Simulation summary

CsCl-type MgSc (110) surface, 7.6 Å thick; PBEsol; calculated band gap 0.0 eV